First-principles data

According to GGA-PBEsol, Cs2TaCl4I2 (space group I4/mmm) has a density of states within about 0.2 eV of the Fermi level of 1.026 states/eV per atom.
According to OFR2, InGa3N2As2 (space group Cmm2) has a density of states within about 0.2 eV of the Fermi level of 0.144 states/eV per atom.
According to rev-vdW-DF2, CeOI2 (space group R3m) has a density of 6.261 g/cm³, a mean distance to the nearest neighbour of 2.778 Å, a lattice constant a of 3.936 Å, a lattice constant c of 24.31 Å and a mean distance from the Ce site to its 3 nearest neighbours of 2.273 Å.
At the rev-vdW-DF2 level, Sn4HfS4Se6 (space group P3m1) shows an electron effective mass of 0.41 m_e.